DFT results

[DFT (r2SCAN)] amorphous Zr₅₁Nb₄₉ (remark: a learned potential made the glass): density = 7.335 g/cm³, mean coordination = 12.614, mean bond length = 3.109 Å, formation energy = 0.170 eV/atom
[r2SCAN with HSE06's shift] amorphous Ge₆As₁₇Te₂₁Se₅₆ (remark: a learned potential made the glass): refractive index at 1550 nm = 3.102
[r2SCAN+rVV10] amorphous 38.1Ta₂O₅·41.3HfO₂·11.9Al₂O₃·8.7Nb₂O₅ (remark: a learned potential made the glass): mean Born charge (Al) = 3.27 e, mean Born charge (Hf) = 5.12 e, mean Born charge (Nb) = 5.65 e, mean Born charge (O) = -2.34 e, mean Born charge (Ta) = 5.72 e
[r2SCAN+rVV10] amorphous Ge₂₆Te₅Se₆₉ (remark: a learned potential made the glass): electronic dielectric constant = 6.37, static dielectric constant = 8.23
[r2SCAN+rVV10] amorphous Ge₂₀Sb₂₂Se₅₈ (remark: a learned potential made the glass): electronic dielectric constant = 10.2, static dielectric constant = 19.9
[r2SCAN+rVV10] amorphous Si50Sr27Al23 oxide (remark: a learned potential made the glass): density = 3.17 g/cm³
[r2SCAN+rVV10] amorphous Ta84W16 oxide (remark: a learned potential made the glass): density = 6.88 g/cm³
[r2SCAN+rVV10] amorphous 80TeO₂-5Li₂O-15Nb₂O₅ (mol%) (remark: a learned potential made the glass; this method failed its lab check; its conductivities tend to be low): Allen-Feldman thermal conductivity (600 K) = 0.639 W/(m K)
[r2SCAN+rVV10] amorphous Ge₃₈As₂₉Se₃₃ (remark: a learned potential made the glass; this method failed its lab check; its conductivities tend to be low): Allen-Feldman thermal conductivity (100 K) = 0.174 W/(m K), Allen-Feldman thermal conductivity (150 K) = 0.187 W/(m K), Allen-Feldman thermal conductivity (200 K) = 0.193 W/(m K), Allen-Feldman thermal conductivity (250 K) = 0.196 W/(m K), Allen-Feldman thermal conductivity (400 K) = 0.199 W/(m K), Allen-Feldman thermal conductivity (500 K) = 0.200 W/(m K)
[r2SCAN+rVV10] amorphous 86.5HfO₂·8.1Ta₂O₅·5.4ZrO₂ (remark: a learned potential made the glass; this method failed its lab check; its conductivities tend to be low): Allen-Feldman thermal conductivity (100 K) = 0.409 W/(m K), Allen-Feldman thermal conductivity (150 K) = 0.566 W/(m K), Allen-Feldman thermal conductivity (200 K) = 0.688 W/(m K), Allen-Feldman thermal conductivity (250 K) = 0.778 W/(m K), Allen-Feldman thermal conductivity (400 K) = 0.927 W/(m K), Allen-Feldman thermal conductivity (500 K) = 0.973 W/(m K)
[r2SCAN+rVV10] amorphous 71Al₂O₃·29Na₂O (remark: a learned potential made the glass): Cahill-Pohl minimum thermal conductivity at 300 K = 1.2 W/(m K), Cahill-Pohl minimum thermal conductivity at high temperature = 1.5 W/(m K), longitudinal speed of sound = 6.97 km/s, transverse speed of sound = 3.86 km/s
[DFT (r2SCAN)] amorphous Fe₈₇B₁₃ (remark: a learned potential made the glass): harmonic heat capacity (500 K) = 0.477 J/(g K), harmonic heat capacity (600 K) = 0.484 J/(g K)
[r2SCAN+rVV10] amorphous 80.2TiO₂·16.2Nb₂O₅·3.6Ta₂O₅ (remark: a learned potential made the glass): density = 4.36 g/cm³
[DFT (r2SCAN)] amorphous Ge₆As₆Sb₁₃Se₇₅ (remark: a learned potential made the glass): static dielectric constant = 12.937
[r2SCAN+rVV10] amorphous 51.5In₂O₃·39.4SnO₂·9.1WO₃ (remark: a learned potential made the glass): Cahill-Pohl minimum thermal conductivity at 300 K = 0.88 W/(m K), Cahill-Pohl minimum thermal conductivity at high temperature = 0.97 W/(m K), longitudinal speed of sound = 4.85 km/s, transverse speed of sound = 2.43 km/s
[r2SCAN+rVV10] amorphous Si₀.₇Ca₀.₂₄Ba₀.₀₆O₀.₄₀₆N₀.₈₆₃ (remark: a learned potential made the glass; this method failed its lab check; its conductivities tend to be low): Allen-Feldman thermal conductivity (100 K) = 0.417 W/(m K), Allen-Feldman thermal conductivity (150 K) = 0.619 W/(m K), Allen-Feldman thermal conductivity (200 K) = 0.764 W/(m K), Allen-Feldman thermal conductivity (250 K) = 0.870 W/(m K), Allen-Feldman thermal conductivity (400 K) = 1.05 W/(m K), Allen-Feldman thermal conductivity (500 K) = 1.12 W/(m K)